DFT results

Formula  Space group  Case  Functional  Remark  Result
antiperovskite La3InN  Pm-3m  -  PET-OMat-S (machine-learned potential)  -  isotropic shear modulus μ (Hill approximation) 40.56 GPa; VRH-averaged elastic modulus E 100.5 GPa; elastic stiffness c11 121.6 GPa; elastic stiffness c12 35.22 GPa; elastic stiffness c44 38.89 GPa; Poisson's ratio (Hill) 0.238
In3B5N8  Pmm2  at 1 GPa  LDA  -  calculated energy gap 0.00 eV
Ge2NbReSi2  Cm, No. 8  biaxially strained by +0.5% in the (001) plane  PBEsol  -  lattice parameter along the a axis 8.762 Å; lattice parameter b 3.268 Å; lattice parameter c 6.547 Å; crystallographic density Dx 9.193 g/cc; mean NN distance 2.642 Å; minimum first-shell coordination distance d_min of Ge 2.657 Å
Si3SrZn  I4mm, No. 107  in the unit cell of SrAuSi3  PBE  without LO-TO splitting  highest Γ-point phonon frequency 339 cm-1